DFT results

* substitutional Na on the Ta site in amorphous Ta50Si20N30, mean over sites: RPBE on r2SCAN geometries (remark: not checked against measurements; a learned potential made the glass) E_sub (vs. bulk Na and bulk Ta) 1.75 eV
* pristine wurtzite ZnO(10-10), surface O atom (bonded to 3 Zn, and to Mo of the adsorbate; 0.1 Å above the adsorbate-free surface's top heavy atom; O-Zn 2.00 to 2.10 Å, O-adsorbate Mo 2.10 Å) beside the adsorbed product of the step MoO2Cl2 → MoO2Cl* + Cl*, coverage 0.75 per nm²: PBEsol ΔSCF on r2SCAN+rVV10 geometries (remark: its lab check passed, but had no case like this; the product may have lower forms) O 1s XPS binding energy referred to the vacuum level of the surface before adsorption and calibrated to a single measured peak 535.93 eV, XPS chemical shift of O 1s from the substrate component 0.32 eV
* gas-phase reaction AlCl2(NCO) → AlCl2 + NCO: a collision-limit estimate on PBE0-D3(BJ) (remark: not checked against measurements) upper-limit estimate of log10(k∞ / s⁻¹) at T = 200 °C -35.3, upper-limit estimate of log10(k∞ / s⁻¹) at T = 300 °C -25.9, upper-limit estimate of log10(k∞ / s⁻¹) at T = 400 °C -19.3
* substitutional OH on the S site in freestanding single-layer 1T-SnS2: rev-vdW-DF2 (remark: depends on the cell's size; not checked against measurements) formation energy when neutral (from O2 gas, H2 gas and α-S) -1.81 eV
* copper dialuminide (I4/mcm), sulfur at an interstitial site (S_i), under 1 bar each of H2S and H2, if no compound forms: r2SCAN+rVV10 on rescaled r2SCAN geometries (remark: not checked against measurements) log₁₀ solubility of S (S/host atomic ratio) at 100 °C -9.1, log₁₀ solubility of S (S/host atomic ratio) at 400 °C -6.4, log₁₀ solubility of S (S/host atomic ratio) at 800 °C -5.0
* one xenon atom on suspended defect-free graphene, at the transition state for passing through: HSE06-D3(BJ) on r2SCAN+rVV10 geometries (remark: bonds of the sheet break open; the spin state depends on the k-mesh) total spin magnetic moment 2 μ_B
* Si(nPr)(OMe)3 adsorbed on TiN(111), with a full layer of NH in the places of the next N, coverage 0.68 per nm², intact: r2SCAN+rVV10 (remark: an idealized termination) min. nonbonded d(H···H), adsorbate-surface 1.99 Å
* Mo(CO)6* + O* → Mo(CO)5* + CO2* on Mo(110): optB88-vdW//rev-vdW-DF2 (remark: this method puts whole depositions too far uphill) reaction energy for separately adsorbed reactants and products 0.46 eV
* Cl/Si(001)-(2×1) with ε∥ = +3.0%, reaction C (second layer) + Si (top layer) → C (top layer) + Si (second layer) (direct exchange between the top two layers; the two bonded atoms swap places directly, with no adatom or vacancy to help), 2.51 nm² cell: transition-state theory on RPBE//r2SCAN+rVV10 (remark: not checked against measurements) decadic logarithm of the kinetic constant for passing over the barrier, k in s⁻¹, at 400 °C -5.9, decadic logarithm of the kinetic constant for passing over the barrier, k in s⁻¹, at 600 °C -1.5, decadic logarithm of the kinetic constant for passing over the barrier, k in s⁻¹, at 800 °C 1.2, decadic logarithm of the kinetic constant for passing over the barrier, k in s⁻¹, at 1000 °C 3.1
* a-In–Ga–Zn–O with cation ratio In:Ga:Zn = 4:2:3, O atom (bonded to 3 In and 1 Zn; 2.67 Å from the defect) at interstitial H (charge -1; as H on metal; nearest metals In at 1.7 Å, In at 2.1 Å, Zn at 2.9 Å, Ga at 3.0 Å and In at 3.1 Å): r2SCAN (remark: such values missed their lab check; a learned potential made the glass; usually not the lowest form at this charge) C_Q(¹⁷O) -2.20 MHz, quadrupole asymmetry parameter η 0.64
* a-In–Ga–Zn–O with cation ratio In:Ga:Zn = 2:1:2, O atom (neighbours Ga at 1.80 Å (which has 5 O), Zn at 1.94 Å (4 O), In at 2.08 Å (6 O)), defect-free, quenched sample 2, 1 eV broadening, energy scale calibrated to ZnO's measured peak: r2SCAN with half a core hole (remark: not checked against measurements; a learned potential made the glass) O K-edge absorption cross section at the 1st of 3 peaks 1.09 Mb, O K-edge XANES peak height (absolute cross section, 2nd of 3 peaks) 1.06 Mb, oxygen K-edge X-ray absorption cross section at peak 3 of 3 0.75 Mb
* NH2/NH-terminated β-Si3N4(0001) (6.0 NH2 nm⁻², 6.0 NH nm⁻²), band of the bend of NH bonded to two Si (the lower in wavenumber of 2 such; one mode per cell) at the reacting site before the step N-H* + SiMe2(NMe2)2 → N-SiMe(NMe2)2* + CH4, 1.5 nm² cell: PBEsol (remark: such values missed their lab check in r2SCAN+rVV10; less sure, as it couples to atoms that were held) ω_harm 838 1/cm
* gas-phase reaction TiCl3(dmp) → TiCl3 + dmp, dmp: 3-dimethylaminopropyl: a collision-limit estimate on PBE0-D3(BJ) (remark: not checked against measurements) upper-limit estimate of log10(k∞ / s⁻¹) at T = 200 °C -7.4, upper-limit estimate of log10(k∞ / s⁻¹) at T = 300 °C -2.4, upper-limit estimate of log10(k∞ / s⁻¹) at T = 400 °C 1.0
* W_n (n = 3) on a fluorinated α-Al2O3(0001) slab with 15.3 bridging F per nm², lowest form found, unreacted with the surface: PBEsol (remark: the same calculation in r2SCAN+rVV10 missed its lab check; the flat form isn't level) binding energy per atom relative to isolated adatoms (positive = bound) 3.75 eV, reaction energy for cluster(N) → cluster(N−1) + isolated adatom, all adsorbed 5.85 eV, formation energy per metal atom (reference: bulk metal) 5.39 eV, cluster binding energy per atom with respect to atoms in vacuum (> 0 if bound) 3.76 eV
* gas-phase fragmentation of precursor ion Rh(CO)(PH3)⁺ to product ion Rh(PH3)⁺ and neutral CO: ωB97M-V//ωB97X-D3(BJ) (remark: not checked against measurements; a ground state's spin is unsure) dissociation energy at 0 K 1.31 eV
* atomic F adsorbed on Si-terminated tetragonal WSi2(112): rev-vdW-DF2 (remark: this method missed its lab check on binding energies) harmonic-oscillator adsorption free energy at 10 Pa, 200 °C -4.64 eV, harmonic-oscillator adsorption free energy at 10 Pa, 300 °C -4.43 eV, harmonic-oscillator adsorption free energy at 10 Pa, 400 °C -4.22 eV